low-density amorphous InGaZnO₄ (5.24 g/cm³), In atom (neighbours O at 2.01, 2.04, 2.11 and 2.12 Å; nearest metal Ga at 3.05 Å; 2.68 Å from the defect) at an O vacancy (charge +1; the missing O was bonded to 1 In, 2 Ga and 1 Zn; nearest metals Ga at 1.8 Å, Ga at 1.9 Å, In at 2.7 Å, Zn at 2.9 Å and Zn at 3.7 Å) / HSE06 on r2SCAN geometries (remark: a learned potential made the glass; this form is never the stable one in HSE06) / spin-up minus spin-down s-electron count in the atomic PAW sphere -0.002 electrons / α minus β p-electron population in the atom's PAW sphere -0.002 electrons / d contribution to the atomic spin moment inside the PAW sphere 0.002 electrons
amorphous In-Ga-Zn oxide (In:Ga:Zn = 1:3:2), O atom (neighbours Ga at 1.96 Å (which has 5 O), In at 2.18 Å (6 O), Zn at 2.29 Å (5 O); H at 0.990 Å; 0.99 Å from the defect) at an O vacancy holding two H (charge +1; as one H on metal and a hydroxyl; the missing O was bonded to 2 Ga and 2 Zn; nearest metals Zn at 1.7 Å, Ga at 1.9 Å, Ga at 2.3 Å, Zn at 2.5 Å and Ga at 3.4 Å) / HSE06 on r2SCAN geometries (remark: a learned potential made the glass; it may ionize in a larger cell; this form is never the stable one in HSE06) / spin-up minus spin-down s-electron count in the atomic PAW sphere 0.007 electrons / α minus β p-electron population in the atom's PAW sphere 0.064 electrons
amorphous In-Ga-Zn oxide (In:Ga:Zn = 2:3:1), O atom (neighbours Ga at 1.80 Å (which has 4 O), Ga at 1.98 Å (5 O), In at 2.16 Å (4 O); 3.56 Å from the defect) at an O vacancy (charge +1; the missing O was bonded to 1 In, 1 Ga and 1 Zn; nearest metals Ga at 1.7 Å, Zn at 2.0 Å, In at 2.1 Å, In at 3.2 Å and Zn at 3.5 Å) / LAK on r2SCAN geometries (remark: a learned potential made the glass; this form is never the stable one in HSE06) / spin-up minus spin-down s-electron count in the atomic PAW sphere 0.003 electrons / α minus β p-electron population in the atom's PAW sphere 0.046 electrons
amorphous 1:1:4 indium-gallium-zinc oxide, O atom (neighbours Ga at 1.87 Å (which has 4 O), Ga at 1.92 Å (4 O), Zn at 2.01 Å (4 O); 2.68 Å from the defect) at an O vacancy (charge +1; the missing O was bonded to 1 In, 1 Ga and 2 Zn; nearest metals Ga at 1.8 Å, Zn at 2.2 Å, In at 2.5 Å, Zn at 2.6 Å and Zn at 3.2 Å) / LAK on r2SCAN geometries (remark: a learned potential made the glass; this form is never the stable one in HSE06) / spin-up minus spin-down s-electron count in the atomic PAW sphere 0.013 electrons / α minus β p-electron population in the atom's PAW sphere 0.067 electrons
amorphous 1:2:1 indium-gallium-zinc oxide, In atom (neighbours O at 2.03, 2.11, 2.14, 2.20 and 2.36 Å; nearest metal Ga at 3.15 Å; 2.75 Å from the defect) at an O vacancy (charge +1; the missing O was bonded to 3 In; nearest metals In at 2.0 Å, In at 2.2 Å, In at 2.8 Å, Ga at 3.3 Å and Ga at 3.9 Å) / r2SCAN meta-GGA (remark: a learned potential made the glass; this form is never the stable one in HSE06) / spin-up minus spin-down s-electron count in the atomic PAW sphere 0.004 electrons / α minus β p-electron population in the atom's PAW sphere 0.000 electrons / d contribution to the atomic spin moment inside the PAW sphere 0.000 electrons
amorphous oxide of In and Zn in the atomic ratio 1:3, H atom (neighbours In at 1.83 Å (which has 4 O), Zn at 1.86 Å (3 O); nearest O at 2.56 and 2.76 Å) at an O vacancy holding two H (charge +1; as two H on metals; the missing O was bonded to 1 In and 3 Zn; nearest metals In at 1.9 Å, Zn at 2.1 Å, Zn at 2.2 Å, Zn at 2.4 Å and In at 3.3 Å) / r2SCAN meta-GGA (remark: a learned potential made the glass; the structure isn't a minimum in HSE06; this form is never the stable one in HSE06) / spin-up minus spin-down s-electron count in the atomic PAW sphere 0.002 electrons
amorphous oxide of Ga and Zn in the atomic ratio 1:1, O atom (neighbours Ga at 1.84 Å (which has 4 O), Ga at 1.87 Å (3 O), Zn at 2.03 Å (4 O); 3.14 Å from the defect) at an O vacancy holding one H (charge 0; as H on metal; the missing O was bonded to 2 Ga and 1 Zn; nearest metals Ga at 1.9 Å, Ga at 1.9 Å, Zn at 2.0 Å, Ga at 3.6 Å and Ga at 3.6 Å) / LAK on r2SCAN geometries (remark: a learned potential made the glass; it may ionize in a larger cell; this form is never the stable one in HSE06) / spin-up minus spin-down s-electron count in the atomic PAW sphere 0.010 electrons / α minus β p-electron population in the atom's PAW sphere 0.066 electrons
amorphous 3:1:2 indium-gallium-zinc oxide, Zn atom (neighbours O at 2.02, 2.06, 2.09, 2.17 and 2.19 Å; H at 1.92 Å; nearest metal Ga at 2.84 Å; 1.92 Å from the defect) at interstitial H (charge 0; as H on metal; nearest metals Zn at 1.9 Å, In at 2.0 Å, Ga at 2.6 Å, In at 2.9 Å and Zn at 3.0 Å) / HSE06 on r2SCAN geometries (remark: a learned potential made the glass; the structure isn't a minimum in HSE06; this form is never the stable one in HSE06) / spin-up minus spin-down s-electron count in the atomic PAW sphere -0.009 electrons / α minus β p-electron population in the atom's PAW sphere -0.005 electrons / d contribution to the atomic spin moment inside the PAW sphere 0.047 electrons
amorphous oxide of In and Zn in the atomic ratio 5:1, In atom (neighbours O at 2.01, 2.07 and 2.17 Å; nearest metal Zn at 3.36 Å; 1.79 Å from the defect) with the most spin in its sphere at an O vacancy (charge +1; the missing O was bonded to 3 In; nearest metals In at 1.8 Å, In at 2.0 Å, In at 2.2 Å, In at 3.6 Å and In at 3.6 Å) / LAK on r2SCAN geometries (remark: a learned potential made the glass; this form is never the stable one in HSE06) / spin-up minus spin-down s-electron count in the atomic PAW sphere 0.091 electrons / α minus β p-electron population in the atom's PAW sphere 0.092 electrons / d contribution to the atomic spin moment inside the PAW sphere 0.000 electrons
amorphous oxide of In and Zn in the atomic ratio 2:1, In atom (neighbours O at 2.08, 2.08, 2.09 and 2.16 Å; nearest metal In at 3.17 Å; 2.12 Å from the defect) at an O vacancy (charge +1; the missing O was bonded to 3 In; nearest metals In at 1.9 Å, In at 2.1 Å, In at 2.2 Å, Zn at 3.5 Å and Zn at 3.6 Å) / HSE06 on r2SCAN geometries (remark: a learned potential made the glass; the structure isn't a minimum in HSE06; it may ionize in a larger cell; this form is never the stable one in HSE06) / spin-up minus spin-down s-electron count in the atomic PAW sphere 0.020 electrons / α minus β p-electron population in the atom's PAW sphere 0.012 electrons / d contribution to the atomic spin moment inside the PAW sphere 0.006 electrons
amorphous In-Ga-Zn oxide (In:Ga:Zn = 3:2:1), In atom (neighbours O at 2.11, 2.13, 2.17, 2.18, 2.20 and 2.61 Å; nearest metal Zn at 3.14 Å; 3.73 Å from the defect) at an O vacancy (charge +1; the missing O was bonded to 2 In and 2 Ga; nearest metals In at 2.1 Å, Ga at 2.3 Å, In at 2.3 Å, Ga at 2.4 Å and In at 3.0 Å) / r2SCAN meta-GGA (remark: a learned potential made the glass; it may ionize in a larger cell; this form is never the stable one in HSE06) / spin-up minus spin-down s-electron count in the atomic PAW sphere 0.007 electrons / α minus β p-electron population in the atom's PAW sphere 0.000 electrons / d contribution to the atomic spin moment inside the PAW sphere 0.000 electrons
amorphous oxide of In and Ga in the atomic ratio 2:1, O atom (neighbours Ga at 1.87 Å (which has 3 O), Ga at 2.08 Å (6 O), In at 2.19 Å (5 O), In at 2.39 Å (6 O); 2.68 Å from the defect) at an O vacancy (charge +1; the missing O was bonded to 2 In and 1 Ga; nearest metals Ga at 1.8 Å, In at 2.2 Å, In at 2.6 Å, In at 3.2 Å and In at 3.4 Å) / r2SCAN meta-GGA (remark: a learned potential made the glass; it may ionize in a larger cell; this form is never the stable one in HSE06) / spin-up minus spin-down s-electron count in the atomic PAW sphere 0.007 electrons / α minus β p-electron population in the atom's PAW sphere 0.044 electrons
amorphous oxide of Ga and Zn in the atomic ratio 5:1, Ga atom (neighbours O at 1.85, 1.87 and 1.87 Å; H at 1.61 Å; nearest metal Ga at 2.79 Å; 1.61 Å from the defect) at an O vacancy holding one H (charge 0; as H on metal; the missing O was bonded to 2 Ga and 1 Zn; nearest metals Ga at 1.6 Å, Ga at 1.8 Å, Zn at 2.2 Å, Ga at 2.9 Å and Ga at 3.1 Å) / r2SCAN meta-GGA (remark: a learned potential made the glass; it may ionize in a larger cell; this form is never the stable one in HSE06) / spin-up minus spin-down s-electron count in the atomic PAW sphere -0.009 electrons / α minus β p-electron population in the atom's PAW sphere 0.006 electrons / d contribution to the atomic spin moment inside the PAW sphere 0.020 electrons
amorphous oxide of In and Ga in the atomic ratio 3:1, Ga atom (neighbours O at 1.80, 1.87 and 1.87 Å; nearest metal In at 3.04 Å; 1.69 Å from the defect) with the most spin in its sphere at an O vacancy (charge +1; the missing O was bonded to 1 In and 2 Ga; nearest metals Ga at 1.7 Å, In at 2.1 Å, Ga at 2.4 Å, Ga at 2.7 Å and Ga at 3.5 Å) / HSE06 on r2SCAN geometries (remark: a learned potential made the glass; this form is never the stable one in HSE06) / spin-up minus spin-down s-electron count in the atomic PAW sphere 0.064 electrons / α minus β p-electron population in the atom's PAW sphere 0.088 electrons / d contribution to the atomic spin moment inside the PAW sphere 0.013 electrons
amorphous In-Ga-Zn oxide (In:Ga:Zn = 1:3:6), O atom (neighbours Ga at 1.85 Å (which has 4 O), Zn at 2.02 Å (4 O), In at 2.23 Å (5 O); 2.41 Å from the defect) at an O vacancy (charge +1; the missing O was bonded to 1 In, 2 Ga and 1 Zn; nearest metals Ga at 1.7 Å, Zn at 1.9 Å, In at 2.5 Å, Ga at 2.7 Å and Ga at 3.0 Å) / LAK on r2SCAN geometries (remark: a learned potential made the glass; it may ionize in a larger cell; this form is never the stable one in HSE06) / spin-up minus spin-down s-electron count in the atomic PAW sphere 0.006 electrons / α minus β p-electron population in the atom's PAW sphere 0.022 electrons
amorphous Ga-Zn oxide (Ga:Zn = 2:1), Ga atom (neighbours O at 1.80, 1.82, 1.87 and 1.91 Å; nearest metal Ga at 3.20 Å; 4.25 Å from the defect) at an O vacancy (charge +1; the missing O was bonded to 2 Ga and 1 Zn; nearest metals Zn at 1.9 Å, Ga at 1.9 Å, Ga at 2.5 Å, Ga at 3.1 Å and Ga at 3.2 Å) / LAK on r2SCAN geometries (remark: a learned potential made the glass; this form is never the stable one in HSE06) / spin-up minus spin-down s-electron count in the atomic PAW sphere 0.003 electrons / α minus β p-electron population in the atom's PAW sphere 0.004 electrons / d contribution to the atomic spin moment inside the PAW sphere 0.001 electrons
amorphous 3:1:1 indium-gallium-zinc oxide, In atom (neighbours O at 2.20, 2.22, 2.26, 2.28, 2.29, 2.30 and 2.50 Å; nearest metal In at 3.10 Å; 4.39 Å from the defect) at an O vacancy (charge +1; the missing O was bonded to 3 In; nearest metals In at 2.0 Å, In at 2.1 Å, In at 2.3 Å, In at 3.3 Å and Ga at 3.6 Å) / LAK on r2SCAN geometries (remark: a learned potential made the glass; it may ionize in a larger cell; this form is never the stable one in HSE06) / spin-up minus spin-down s-electron count in the atomic PAW sphere 0.005 electrons / α minus β p-electron population in the atom's PAW sphere 0.000 electrons / d contribution to the atomic spin moment inside the PAW sphere 0.000 electrons
amorphous In-Ga-Zn oxide (In:Ga:Zn = 5:1:6), In atom (neighbours O at 2.04, 2.05, 2.07 and 2.17 Å; nearest metal Zn at 2.92 Å; 2.27 Å from the defect) at an O vacancy (charge +1; the missing O was bonded to 1 In and 2 Zn; nearest metals Zn at 1.9 Å, Zn at 1.9 Å, In at 2.3 Å, Zn at 2.8 Å and Zn at 3.1 Å) / r2SCAN meta-GGA (remark: a learned potential made the glass; it may ionize in a larger cell; this form is never the stable one in HSE06) / spin-up minus spin-down s-electron count in the atomic PAW sphere 0.007 electrons / α minus β p-electron population in the atom's PAW sphere 0.007 electrons / d contribution to the atomic spin moment inside the PAW sphere 0.005 electrons
amorphous 1:1:2 indium-gallium-zinc oxide, O atom (neighbours Zn at 1.93 Å (which has 3 O), Zn at 1.97 Å (4 O), Zn at 1.98 Å (3 O), Zn at 2.07 Å (4 O); 6.03 Å from the defect) at an O vacancy holding one H (charge 0; as H on metal; the missing O was bonded to 1 In, 1 Ga and 2 Zn; nearest metals Zn at 1.9 Å, Ga at 2.0 Å, In at 2.1 Å, Zn at 2.3 Å and Zn at 3.4 Å) / LAK on r2SCAN geometries (remark: a learned potential made the glass; it may ionize in a larger cell; this form is never the stable one in HSE06) / spin-up minus spin-down s-electron count in the atomic PAW sphere 0.006 electrons / α minus β p-electron population in the atom's PAW sphere 0.043 electrons
amorphous oxide of In and Zn in the atomic ratio 1:5, H atom (neighbours Zn at 1.71 Å (which has 3 O), Zn at 1.72 Å (4 O); nearest O at 2.35 and 2.70 Å) at an O vacancy holding two H (charge +1; as two H on metals; the missing O was bonded to 4 Zn; nearest metals Zn at 1.8 Å, Zn at 1.9 Å, Zn at 2.3 Å, Zn at 2.4 Å and Zn at 3.1 Å) / HSE06 on r2SCAN geometries (remark: a learned potential made the glass; the structure isn't a minimum in HSE06; this form is never the stable one in HSE06) / spin-up minus spin-down s-electron count in the atomic PAW sphere 0.164 electrons
amorphous 2:1:2 indium-gallium-zinc oxide, O atom (neighbours Ga at 1.89 Å (which has 4 O), Zn at 1.97 Å (3 O), In at 2.24 Å (6 O), In at 2.50 Å (6 O); 3.17 Å from the defect) at an O vacancy (charge +1; the missing O was bonded to 2 In, 1 Ga and 1 Zn; nearest metals Zn at 1.9 Å, In at 2.2 Å, Ga at 2.4 Å, In at 2.6 Å and Zn at 3.1 Å) / r2SCAN meta-GGA (remark: a learned potential made the glass; it may ionize in a larger cell; this form is never the stable one in HSE06) / spin-up minus spin-down s-electron count in the atomic PAW sphere 0.007 electrons / α minus β p-electron population in the atom's PAW sphere 0.026 electrons
amorphous oxide of In and Zn in the atomic ratio 1:1, Zn atom (neighbours O at 1.84, 1.89 and 2.01 Å; nearest metal Zn at 2.82 Å; 2.4 Å from the defect) at an O vacancy (charge +1; the missing O was bonded to 1 In and 3 Zn; nearest metals In at 1.7 Å, Zn at 2.2 Å, Zn at 2.4 Å, Zn at 2.9 Å and Zn at 3.3 Å) / r2SCAN meta-GGA (remark: a learned potential made the glass; it may ionize in a larger cell; this form is never the stable one in HSE06) / spin-up minus spin-down s-electron count in the atomic PAW sphere 0.002 electrons / α minus β p-electron population in the atom's PAW sphere 0.014 electrons / d contribution to the atomic spin moment inside the PAW sphere 0.017 electrons
amorphous In-Ga oxide (In:Ga = 1:5), H atom (neighbours Ga at 1.88 Å (which has 3 O), In at 2.38 Å (5 O); nearest O at 2.54 and 2.55 Å; H at 0.936 Å) at an O vacancy holding two H (charge +1; as H2; the missing O was bonded to 1 In and 2 Ga; nearest metals Ga at 1.9 Å, Ga at 2.2 Å, In at 2.4 Å, Ga at 3.3 Å and Ga at 3.6 Å) / LAK on r2SCAN geometries (remark: a learned potential made the glass; this form is never the stable one in HSE06) / spin-up minus spin-down s-electron count in the atomic PAW sphere 0.071 electrons
amorphous In-Ga-Zn oxide (In:Ga:Zn = 1:4:1), In atom (neighbours O at 2.09, 2.11, 2.13, 2.17 and 2.22 Å; nearest metal Ga at 3.08 Å; 2.53 Å from the defect) at an O vacancy (charge +1; the missing O was bonded to 1 In and 3 Ga; nearest metals Ga at 1.8 Å, Ga at 2.1 Å, Ga at 2.5 Å, In at 2.5 Å and Ga at 3.2 Å) / HSE06 on r2SCAN geometries (remark: a learned potential made the glass; this form is never the stable one in HSE06) / spin-up minus spin-down s-electron count in the atomic PAW sphere 0.001 electrons / α minus β p-electron population in the atom's PAW sphere -0.001 electrons / d contribution to the atomic spin moment inside the PAW sphere 0.000 electrons
amorphous 4:2:3 indium-gallium-zinc oxide, In atom (neighbours O at 2.03, 2.08, 2.13, 2.18 and 2.30 Å; nearest metal Ga at 2.95 Å; 4.71 Å from the defect) at an O vacancy (charge +1; the missing O was bonded to 1 In, 1 Ga and 1 Zn; nearest metals Ga at 1.7 Å, In at 2.0 Å, Zn at 2.3 Å, In at 3.2 Å and Zn at 3.4 Å) / r2SCAN meta-GGA (remark: a learned potential made the glass; this form is never the stable one in HSE06) / spin-up minus spin-down s-electron count in the atomic PAW sphere 0.001 electrons / α minus β p-electron population in the atom's PAW sphere 0.002 electrons / d contribution to the atomic spin moment inside the PAW sphere 0.001 electrons
amorphous Ga2O3, Ga atom (neighbours O at 1.87, 1.92, 1.92, 1.94 and 1.96 Å; nearest metal Ga at 2.84 Å; 4.3 Å from the defect) at interstitial H (charge 0; as a hydroxyl; nearest metals Ga at 2.1 Å, Ga at 2.4 Å, Ga at 2.6 Å, Ga at 2.9 Å and Ga at 3.4 Å) / LAK on r2SCAN geometries (remark: a learned potential made the glass; this form is never the stable one in HSE06) / spin-up minus spin-down s-electron count in the atomic PAW sphere 0.002 electrons / α minus β p-electron population in the atom's PAW sphere 0.000 electrons / d contribution to the atomic spin moment inside the PAW sphere 0.001 electrons
amorphous 2:1:1 indium-gallium-zinc oxide, Zn atom (neighbours O at 1.91, 1.97, 1.97 and 2.06 Å; H at 1.80 Å; nearest metal Ga at 2.93 Å; 1.8 Å from the defect) at interstitial H (charge 0; as H on metal; nearest metals Zn at 1.8 Å, Zn at 1.9 Å, In at 2.0 Å, Zn at 2.4 Å and Ga at 3.2 Å) / HSE06 on r2SCAN geometries (remark: a learned potential made the glass; this form is never the stable one in HSE06) / spin-up minus spin-down s-electron count in the atomic PAW sphere -0.007 electrons / α minus β p-electron population in the atom's PAW sphere -0.007 electrons / d contribution to the atomic spin moment inside the PAW sphere 0.056 electrons
amorphous In-Zn oxide (In:Zn = 1:2), In atom (neighbours O at 2.05, 2.07, 2.15 and 2.18 Å; nearest metal In at 3.14 Å; 5.0 Å from the defect) at an O vacancy holding one H (charge 0; as H on metal; the missing O was bonded to 1 In and 2 Zn; nearest metals Zn at 1.8 Å, Zn at 2.0 Å, In at 2.1 Å, In at 3.2 Å and Zn at 3.3 Å) / LAK on r2SCAN geometries (remark: a learned potential made the glass; it may ionize in a larger cell; this form is never the stable one in HSE06) / spin-up minus spin-down s-electron count in the atomic PAW sphere 0.048 electrons / α minus β p-electron population in the atom's PAW sphere 0.044 electrons / d contribution to the atomic spin moment inside the PAW sphere 0.014 electrons
amorphous oxide of Ga and Zn in the atomic ratio 1:2, Zn atom (neighbours O at 1.91, 1.94, 2.03 and 2.03 Å; nearest metal Zn at 2.95 Å; 5.06 Å from the defect) at an O vacancy holding one H (charge 0; as H on metal; the missing O was bonded to 1 Ga and 2 Zn; nearest metals Zn at 1.4 Å, Zn at 2.0 Å, Ga at 2.6 Å, Ga at 3.2 Å and Zn at 3.5 Å) / r2SCAN meta-GGA (remark: a learned potential made the glass; this form is never the stable one in HSE06) / spin-up minus spin-down s-electron count in the atomic PAW sphere 0.002 electrons / α minus β p-electron population in the atom's PAW sphere 0.003 electrons / d contribution to the atomic spin moment inside the PAW sphere 0.003 electrons
amorphous 2:1:3 indium-gallium-zinc oxide, In atom (neighbours O at 2.11, 2.19, 2.22, 2.23, 2.24 and 2.35 Å; nearest metal Ga at 3.00 Å; 6.24 Å from the defect) at an O vacancy holding one H (charge 0; as H on metal; the missing O was bonded to 3 In and 1 Zn; nearest metals In at 2.0 Å, In at 2.1 Å, Zn at 2.4 Å, Zn at 3.2 Å and Zn at 3.2 Å) / r2SCAN meta-GGA (remark: a learned potential made the glass; it may ionize in a larger cell; this form is never the stable one in HSE06) / spin-up minus spin-down s-electron count in the atomic PAW sphere 0.002 electrons / α minus β p-electron population in the atom's PAW sphere 0.000 electrons / d contribution to the atomic spin moment inside the PAW sphere 0.000 electrons
amorphous oxide of In and Ga in the atomic ratio 1:1, In atom (neighbours O at 2.10, 2.12, 2.23, 2.23, 2.24, 2.40 and 2.60 Å; nearest metal Ga at 3.00 Å; 4.77 Å from the defect) at an O vacancy (charge +1; the missing O was bonded to 3 In and 1 Ga; nearest metals Ga at 2.1 Å, In at 2.1 Å, In at 2.3 Å, In at 2.5 Å and Ga at 3.3 Å) / r2SCAN meta-GGA (remark: a learned potential made the glass; this form is never the stable one in HSE06) / spin-up minus spin-down s-electron count in the atomic PAW sphere 0.004 electrons / α minus β p-electron population in the atom's PAW sphere 0.002 electrons / d contribution to the atomic spin moment inside the PAW sphere 0.000 electrons